At the PBE level, IrSn2 (Fm-3m) (remark: doubtful) shows a mean carrier speed at the Fermi energy of 7.284 10⁵ m/s.
According to PW91, In3Lu (Pm-3m, no. 221) (remark: doubtful) has a mean carrier speed at the Fermi energy of 7.699 10⁵ m/s.
At the PBEsol level, SnSr (Cmcm, no. 63) (remark: doubtful) shows a mean carrier speed at the Fermi energy of 3.810 10⁵ m/s.
At the vdW-DF-cx level, MoTaW2 (P4/mmm, no. 123) (remark: doubtful) shows a mean carrier speed at the Fermi energy of 7.940 10⁵ m/s.
According to PBEsol, CuAu-type BiNa has a mean carrier speed at the Fermi energy of 10.23 10⁵ m/s, a G_VRH of 17.11 GPa, an E_VRH of 43.61 GPa, a single-crystal elastic constant C11 of 82.03 GPa, a single-crystal elastic constant C12 of 10.62 GPa and a single-crystal elastic constant C13 of 14.62 GPa.
According to revTPSS, hcp La (P63/mmc) (-1.5% biaxial strain in the (10-10) plane) (remark: doubtful) has a mean carrier speed at the Fermi energy of 3.028 10⁵ m/s.
At the LDA level, L10 CuNi shows a mean carrier speed at the Fermi energy of 3.096 10⁵ m/s.
According to PBE, L11 CuPt (+1.5% [0001] uniaxial strain) has a mean carrier speed at the Fermi energy of 7.483 10⁵ m/s and an E_strain of 1.960 meV per atom.
At the PBEsol level, AgCu2Ni (P4/mmm, no. 123) (remark: doubtful) shows a mean carrier speed at the Fermi energy of 4.889 10⁵ m/s.
According to vdW-DF, CuGaTi2 (P4/mmm, no. 123) (remark: doubtful) has a mean carrier speed at the Fermi energy of 2.500 10⁵ m/s.
According to PBE, CrB-type CaSi (Cmcm, no. 63) (remark: doubtful) has a mean carrier speed at the Fermi energy of 3.492 10⁵ m/s.
At the PBEsol level, alpha-NiS (P63/mmc, no. 194) (-0.8% [1-100] uniaxial strain) (remark: doubtful) shows a mean carrier speed at the Fermi energy of 3.392 10⁵ m/s.